Computed values

| Crystal | Case | Method | Remark | Log10 of the reaction probability per collision from the gas (300 °C, if the layer doesn't block it) |
|---|---|---|---|---|
| splitting of chemisorbed HCl into chlorine and hydrogen adatoms on Ru(0001) pre-covered by chlorine at 6.9 atoms/nm² | in-plane cell area 1.02 nm² | harmonic transition-state theory on RPBE//rev-vdW-DF2 | any barrier to entering the layer is left out; the saddle is mainly another motion than the bond's breaking | -9.0 |
| surface reaction MoOCl₃_ads → MoCl₃_ads + O_ads on Mo(110) with 8.0 × 10¹⁴ cm⁻² of preadsorbed Cl | in-plane cell area 1.12 nm² | harmonic transition-state theory on RPBE//rev-vdW-DF2 | the layer rearranges into a higher form than its reference, and a lower one may exist; may be too fast, as any rise to the separated fragments isn't counted | -30.5 |